Computed values

Task: estimate the HSE06 result for Zn substituting for Ni in Ni3Pb2S2 [R-3m] (1 in 12).
Answer: calculated gap between filled and empty levels 0.000 eV

Task: estimate the PBEsol result for ilmenite-type zinc metasilicate (112̄0) (slab thickness = 4.8 Å).
Answer: surface energy 1.23 J/m2

Task: estimate the LDA result for the In(Cd) defect (site 2 of 3) in CdZnO₂ [P3m1] (16.7% In substitution).
Answer: calculated gap between filled and empty levels 0.000 eV

Q: What does r2SCAN+SOC give for the neutral V(Ga) defect in LaCuZnGa₂ [I4̄m2] (calculated in a cell of 25 atoms)?
A: The density of states within about 0.4 eV of the Fermi level is 0.496 states/eV per atom.